Q: What does r2SCAN+D3(BJ) give for orthorhombic SnSSe (Ima2) (Ima2-type order, 57% pairs of dissimilar atoms)?
A: The relative energy vs. the Ima2 ordering with 71% heteroatomic pairs is -2.341 meV/atom.